Task: estimate the DFT (PBEsol) result for Ga substituting for Ti (site 2 of 2) in La4Ti3O12 (R-3) (1 in 6).
Answer: net spin moment of the cell 0.965 μB and largest spin moment on one atom 0.162 μB

Task: estimate the DFT (PBEsol) result for CuAgSn2Zn2Mn2Se8 (C2).
Answer: mean distance from Cu to its 4 nearest neighbours 2.390 Å and mean distance from Ag to its 4 nearest neighbours 2.591 Å

Task: estimate the CAM-B3LYP result for Mo substituting for Nb in KNaLaNbO5 (P4/nmm) (1 in 4).
Answer: calculated gap between filled and empty levels 5.677 eV and net spin moment of the cell 1 μB

Task: estimate the DFT (LDA) result for L12 SnNi3.
Answer: density of states within about 0.4 eV of the Fermi level 0.894 states/eV per atom

Q: What does DFT (r2SCAN) give for AgKC2 (P4/mmm, No. 123)?
A: The lattice constant a is 4.252 Å, the lattice constant c is 5.293 Å, the density is 2.967 g/cm³, the mean distance to the nearest neighbour is 1.895 Å and the mean distance from K to its 8 nearest neighbours is 3.070 Å.

Task: estimate the DFT (PBEsol) result for a neutral Al vacancy (site 3 of 3) in Zr2CoAl8 (P4/mmm) (33-atom cell).
Answer: density of states within about 0.4 eV of the Fermi level 0.364 states/eV per atom

Task: estimate the DFT (PBEsol) result for CuAg12Au3 (P4/mmm, No. 123) (remark: doubtful).
Answer: density of states within about 0.4 eV of the Fermi level 0.290 states/eV per atom

Q: What does MACE-MPA-0 (machine-learned potential) give for Ga substituting for Si in CdSiSb2 (I-42d) (1 in 8)?
A: The substitution energy is -0.56 eV.